DFT results

Q: What does DFT (r2SCAN) give for an In atom (bonded to 5 O; 3.90 Å from the defect) at interstitial H (charge -1; as a hydroxyl; nearest metals In at 2.7 Å, In at 2.8 Å, In at 2.9 Å, In at 3.0 Å and In at 3.1 Å) in a-In2O3 (remark: not checked against measurements; a learned potential made the glass; it may ionize in a larger cell; metals trap two of the electrons, and in HSE06 such forms are almost never as stable as charge +1; without the cell's charged background, about 0.2 eV higher per unit of positive charge; with the core hole its sign may differ)?
A: The initial-state In 1s binding-energy shift (relative to its element's mean in the defect-free film) is 0.00 eV and the initial-state In 1s binding-energy shift (relative to the same atom without the defect) is -0.10 eV.

Task: estimate the ωB97M-V without VV10//ωB97X-D3(BJ) result for gaseous SnH3(OH) (name: trihydrido(hydroxo)tin).
Answer: dipole moment 1.73 D

Task: estimate the r2SCAN+rVV10 result for the reaction Mo(NMe2)4 → MoC8H24N4* (in which the surface's N-Si bond parts; Mo(NMe2)4 = tetrakis(dimethylamido)molybdenum) on amorphous Si3N4 with 4.3×10¹⁴ cm⁻² NH2 and 4.3×10¹⁴ cm⁻² NH (1.16 nm² surface unit cell) (remark: this method missed its lab check on barriers; a structure isn't fully relaxed; its edge-sharing tetrahedra may be unusually reactive; one patch of a glass that a learned potential made; the slab has a lower form).
Answer: transition-state energy (relative to the separated reactants) 0.61 eV

Task: estimate the DFT (r2SCAN) result for Re at the [1-210](10-12) STGB in hcp Ru (tilt axis [1-210], boundary plane (10-12)) (one Ru atom replaced by solute per 0.69 nm² of GB, 2.9 Å from the boundary plane) (remark: this method missed its lab check).
Answer: segregation energy from a substitutional site in bulk Ru (negative if bound) -0.05 eV